Calculated properties

PBEsol predicts that Cd3Pb3S2Se4 (P3m1, No. 156) has an average volume per atom of 31.4 Å^3/atom.
r2SCAN predicts that BaCaTa2O6 (barium calcium tantalum oxide) (P4/mmm, No. 123) has an enthalpy of formation of -3.11 eV per atom.
SevenNet-0 (machine-learned potential) predicts that Mg4Pt2GaSn (P-6m2) has an average volume per atom of 19.0 Å^3/atom.
HSE06 gives the Ta-Nb-Ru compound Ta2Nb2Ru5 (Immm, No. 71) an enthalpy of formation of -0.33 eV per atom.